Calculated properties

PET-OMAD-S (machine-learned potential) predicts that NaCsBr2 (space group P4/nmm, no. 129) ((001)-plane biaxial strain: +1.5%) has an E_strain of 1.637 meV atom⁻¹ and an avg. in-plane stress (+ = tension) of 0.450 GPa.
r2SCAN meta-GGA predicts that Hf3Cu (space group Pm-3m) has a formation energy from the elements of 0.1 eV per atom.